{"compound": "Zr₂Nb₂C₃", "space_group": "R-3m, no. 166", "system": "Nb_Zr×, supercell of 28 atoms", "method": "r2SCAN+SOC", "density of states within about 0.4 eV of the Fermi level [states/eV per atom]": 0.491}
{"compound": "MnCoO₄", "space_group": "Imma, no. 74", "method": "r2SCAN+rVV10", "density of states within about 0.4 eV of the Fermi level [states/eV per atom]": 0.217, "spin polarisation near the Fermi level [%]": -90.78, "largest spin moment on one atom [μB]": 2.647}
{"compound": "SrAu₄Zn₆", "space_group": "P-6m2, no. 187", "method": "HSE06", "density of states within about 0.4 eV of the Fermi level [states/eV per atom]": 0.325}
{"compound": "Cu4SnSb", "space_group": "F-43m", "system": "neutral Sn vacancy, 24-atom cell", "method": "PBEsol", "density of states within about 0.4 eV of the Fermi level [states/eV per atom]": 0.350}
{"compound": "9R-BaRuO₃", "system": "Bi_Ru (site 1 of 2), sublattice concentration 1/6", "method": "LDA", "density of states within about 0.4 eV of the Fermi level [states/eV per atom]": 0.567}
{"compound": "Ca₂BiAs", "space_group": "P4/mmm, no. 123", "method": "SCAN+rVV10", "density of states within about 0.4 eV of the Fermi level [states/eV per atom]": 0.412}
{"compound": "Mg₄Ta₃TiN₈", "space_group": "R-3m, no. 166", "method": "r2SCAN+D3(BJ)", "density of states within about 0.4 eV of the Fermi level [states/eV per atom]": 0.266}
{"compound": "Ru₄Rh₅", "space_group": "I4/mmm, no. 139", "system": "Pd_Rh (next to 8 Rh and 4 Ru), sublattice concentration 1/15", "method": "rVV10", "density of states within about 0.4 eV of the Fermi level [states/eV per atom]": 1.018}
{"compound": "UAgCu₄", "space_group": "F-43m, no. 216", "system": "In_Ag, dopant: In, 25%", "method": "LDA", "remark": "not the ground state", "density of states within about 0.4 eV of the Fermi level [states/eV per atom]": 1.468, "spin polarisation near the Fermi level [%]": 77.42, "net spin moment of the cell [μB]": 6.283, "largest spin moment on one atom [μB]": 1.527}
{"compound": "Sr₂Ca₃LaTe₆", "space_group": "C2/m, no. 12", "method": "SG4", "density of states within about 0.4 eV of the Fermi level [states/eV per atom]": 0.290}
{"compound": "UFeSi", "space_group": "Pnma, no. 62", "method": "PBEsol", "density of states within about 0.4 eV of the Fermi level [states/eV per atom]": 1.560}
{"compound": "ScZr4Zn5", "space_group": "P4/mmm", "system": "neutral Zr-on-Sc antisite, 40-atom cell", "method": "r2SCAN+SOC", "density of states within about 0.4 eV of the Fermi level [states/eV per atom]": 0.562}
{"compound": "Ba6Ag5Ga", "space_group": "C2/m", "system": "neutral Ba vacancy (14-fold site), 24-atom cell", "method": "r²SCAN", "remark": "doubtful: the cell, or its vacuum, may be too small for this result", "density of states within about 0.4 eV of the Fermi level [states/eV per atom]": 0.716}
{"compound": "Ta2N", "space_group": "P-31m", "system": "V substituting for Ta, 1 in 18", "method": "PBEsol", "density of states within about 0.4 eV of the Fermi level [states/eV per atom]": 0.393}
{"compound": "La6Al2O", "space_group": "Fm-3m", "system": "neutral La interstitial, 36-atom cell", "method": "r2SCAN+D3(BJ)", "density of states within about 0.4 eV of the Fermi level [states/eV per atom]": 0.957}
{"compound": "Rh₂Te", "space_group": "P31m, no. 157", "system": "Te_Rh× (4-fold site), supercell of 27 atoms", "method": "HSE06", "remark": "doubtful: a label or description may not fit the structure that was computed", "density of states within about 0.4 eV of the Fermi level [states/eV per atom]": 0.312}